- WMo₈Pt₃ in P2/m: r²SCAN a 5.592 Å, lattice parameter b 3.938 Å, unit cell dimension c 8.837 Å
- chalcopyrite cadmium germanium diphosphide, silicon on the germanium site (Si_Ge), 1 in 10: HSE06 a 5.755 Å, unit cell dimension c 10.80 Å, average distance from the dopant site to its 4 nearest neighbors 2.263 Å, relative change in volume per atom -0.577 %
- ZnGa₄Al₅ in P2/m: GGA-PBEsol a 2.888 Å, lattice parameter b 2.887 Å, unit cell dimension c 19.67 Å, density 4.854 g/cm^3, mean NN distance 2.817 Å, angle β between the conventional lattice vectors a and c 90.31 degrees
- Sc₉In₃O₂ in P3̄m1, sulfur on the oxygen site (S_O), 1 in 4: r²SCAN a 6.396 Å, unit cell dimension c 7.860 Å, average distance from the dopant site to its 6 nearest neighbors 2.408 Å, relative change in volume per atom 4.013 %
- Cd₃In₂O₆ in R3m, phosphorus on the oxygen site (P_O) (site 3 of 6), 5.56% P: r²SCAN a 3.645 Å, unit cell dimension c 44.60 Å, average distance from the dopant site to its 3 nearest neighbors 2.355 Å, relative change in volume per atom 3.907 %
- ScFe2CP in Cmcm: r²SCAN a 3.487 Å, lattice parameter b 10.23 Å, unit cell dimension c 6.476 Å, density 5.740 g/cm^3, mean NN distance 1.976 Å, average distance between each Fe atom and its closest neighbour 1.742 Å
- AuAsS₄ in P1̄, phosphorus on the sulfur site (P_S) (site 1 of 4), 1 in 24: r2SCAN+D3(BJ) a 5.688 Å, lattice parameter b 6.962 Å, unit cell dimension c 7.980 Å, average distance from the dopant site to its 2 nearest neighbors 2.201 Å, relative change in volume per atom -3.730 %
- ordered Ta₀.₅Nb₀.₅C in R3m: r²SCAN a 3.162 Å, unit cell dimension c 62.00 Å
- cubic trisilicon tetranitride, niobium on the silicon site (Nb_Si) (6-fold site), 16.7% Nb: r²SCAN a 7.973 Å, average distance from the dopant site to its 6 nearest neighbors 2.054 Å, relative change in volume per atom 9.714 %
- Pt₂Te₃ in R3̄m, antimony on the platinum site (Sb_Pt) (next to 3 Pt and 3 Te), 1 in 16: r2SCAN+D3(BJ) a 4.027 Å, unit cell dimension c 51.42 Å, average distance from the dopant site to its 6 nearest neighbors 2.814 Å, relative change in volume per atom 0.977 %
- full-Heusler Co₂MnGa, nickel on the manganese site (Ni_Mn), 1 in 8: GGA-PBEsol a 5.630 Å, average distance from the dopant site to its 8 nearest neighbors 2.424 Å, relative change in volume per atom -0.186 %
- BeZn₆S₄Te₃ in Cm, cadmium on the zinc site (Cd_Zn) (site 3 of 6), 1 in 12: r²SCAN a 28.59 Å, lattice parameter b 4.018 Å, unit cell dimension c 5.640 Å, average distance from the dopant site to its 4 nearest neighbors 2.646 Å, relative change in volume per atom 1.737 %
- SrZn2AlSi in I4mm: r²SCAN a 4.290 Å, unit cell dimension c 10.77 Å, density 4.582 g/cm^3, mean NN distance 2.688 Å, shortest interatomic distance 2.520 Å
- trimanganese dinitride in P4/mmm: GGA-PBEsol a 2.813 Å, unit cell dimension c 11.57 Å
- Ag2ZnGeS4 in Pmn21: HSE06 a 7.514 Å, lattice parameter b 7.117 Å, unit cell dimension c 6.522 Å, density 4.589 g/cm^3, mean NN distance 2.316 Å, shortest interatomic distance 2.212 Å [measured: Ag2ZnGeS4 (tetragonal): density = 4.6799 g/cm³ (calculated from X-ray lattice parameters)]
- Sr2Bi3 in Immm: GGA-PBEsol a 4.561 Å, lattice parameter b 7.922 Å, unit cell dimension c 9.522 Å, density 7.744 g/cm^3, mean NN distance 3.335 Å, shortest interatomic distance 3.218 Å